Simulation summary

At the DFT-r2SCAN level, Sr2Ir2InSi (P4mm) shows a bulk elastic modulus of 53 GPa.